With rev-vdW-DF2, we obtain for CdCl2-type nickel(II) chloride in R-3m, No. 166 (-2% isotropic strain within the (0001) plane) a strain along the (0001) plane normal of 1.367 %.

Calculations on AlGaCr4C2 in P-6m2, No. 187 (+0.5% isotropic strain within the (0001) plane) with DFT (PBE) yield a strain along the (0001) plane normal of -0.334 %.

With DFT (PBE), we obtain for ZnHgTe2 in P3m1, No. 156 (-0.75% isotropic strain within the (0001) plane) a strain along the (0001) plane normal of 0.450 %.

Calculations on MgNaP in P63mc, No. 186 (+0.75% isotropic strain within the (0001) plane) with DFT-LDA yield a strain along the (0001) plane normal of -0.250 %.

Calculations on Hf6NiSb2 in P-62m (-1% biaxial strain in the (0001) plane) with DFT (PBEsol) yield a strain along the (0001) plane normal of 0.991 %.

With DFT (PBEsol), we obtain for BiRu3Hf3As2 in P3, No. 143 (+1.5% isotropic strain within the (0001) plane) a strain along the (0001) plane normal of -1.578 %.

Calculations on TiS2 (titanium(IV) sulfide) in P-3m1, No. 164 (+1% isotropic strain within the (0001) plane) with PBE+D3(BJ) yield a strain along the (0001) plane normal of -0.384 %.

Calculations on SnVSe4 in P-3m1, No. 164 (+0.75% isotropic strain within the (0001) plane) with PBE+D3(BJ) yield a strain along the (0001) plane normal of -0.797 %.

Calculations on Cd7S6Se in R3m, No. 160 (-0.5% isotropic strain within the (0001) plane) with DFT (PBE) yield a strain along the (0001) plane normal of 0.416 %.

With DFT (PBE), we obtain for NbLiS3 in R3c, No. 161 (+1% isotropic strain within the (0001) plane) a strain along the (0001) plane normal of -0.755 %.

With DFT (PBE), we obtain for 4H-zinc sulphide (+0.8% isotropic strain within the (0001) plane) a strain along the (0001) plane normal of -0.463 %.

Calculations on MoWSe2Te2 in P-6m2, No. 187 (+2.4% isotropic strain within the (0001) plane) with rev-vdW-DF2 yield a strain along the (0001) plane normal of -1.154 %.

Calculations on LiI (lithium iodide) in P63mc, No. 186 (+2.4% isotropic strain within the (0001) plane) with DFT (PBE) yield a strain along the (0001) plane normal of -2.097 %.

With DFT (PBEsol), we obtain for Ti2ZnCdO6 in R3, No. 146 (+1% isotropic strain within the (0001) plane) a strain along the (0001) plane normal of -0.938 %.

With DFT (PBEsol), we obtain for Mg6As3Bi in R-3m (-0.75% biaxial strain in the (0001) plane) a strain along the (0001) plane normal of 0.922 %.

With DFT (PBEsol), we obtain for α-quartz silicon dioxide in P3221, No. 154 (+1.2% isotropic strain within the (0001) plane) a strain along the (0001) plane normal of -0.142 %.

Calculations on NbTiCrN3 in P3m1, No. 156 (-1% isotropic strain within the (0001) plane) with DFT (PBE) yield a strain along the (0001) plane normal of 0.927 %.

With r2SCAN meta-GGA, we obtain for Rh3Si2 in P-3m1 (-2% biaxial strain in the (0001) plane) a strain along the (0001) plane normal of 2.913 %.

Calculations on WTeO6 in R-3, No. 148 (+1% isotropic strain within the (0001) plane) with DFT (PBE) yield a strain along the (0001) plane normal of -0.449 %.

Calculations on Co8Nb3Ta in R3m, No. 160 (+1% isotropic strain within the (0001) plane) with DFT (PBE) yield a strain along the (0001) plane normal of -0.667 %.

Calculations on ZrTi3N4 in R-3m (-1.5% biaxial strain in the (0001) plane) with DFT (PBE) yield a strain along the (0001) plane normal of 1.137 %.

Calculations on GaInN2 in P3m1, No. 156 (-1% isotropic strain within the (0001) plane) with DFT (PBE) yield a strain along the (0001) plane normal of 0.555 %.

With r²SCAN+D3(BJ), we obtain for NbW3S7Se in P3m1, No. 156 (-1% isotropic strain within the (0001) plane) a strain along the (0001) plane normal of 0.350 %.

Calculations on CSi3 in R3m, No. 160 (-1.2% isotropic strain within the (0001) plane) with DFT (PBE) yield a strain along the (0001) plane normal of 0.863 %.